## diamond cubic elemental silicon, Au_{Si}-H_{i} complex, charge 0, spin 1, about Cs symmetry, nucleus: Si with 3 Si at 2.33 to 2.35 Å and 1 Au at 2.48 Å, 2.48 Å from the atom with the most spin, mean of 2 alike
r2SCAN on HSE06 geometries results
remark: the ground state is unsure
N↑ − N↓ in the atom's Voronoi cell: 0.266 electrons